{"compound": "Ce2UN4", "space_group": "Pbam, orthorhombic", "method": "r2SCAN meta-GGA", "sizes of spin moments (with spin-orbit coupling, Ce) [μB]": 0.69, "sizes of spin moments (with spin-orbit coupling, U) [μB]": 0.30, "net spin moment (with spin-orbit coupling) [μB per formula unit]": 1.92}
{"compound": "Ta2Cr4C3As3", "space_group": "C2/c", "method": "r2SCAN meta-GGA", "sizes of spin moments (with spin-orbit coupling, Cr) [μB]": 2.20}
{"compound": "MnIr5", "space_group": "P2/m", "method": "r2SCAN meta-GGA", "sizes of spin moments (with spin-orbit coupling, Mn) [μB]": 3.55}
{"compound": "NiI3", "space_group": "R-3, rhombohedral", "method": "r²SCAN+U+rVV10", "sizes of spin moments (with spin-orbit coupling, Ni) [μB]": 1.39}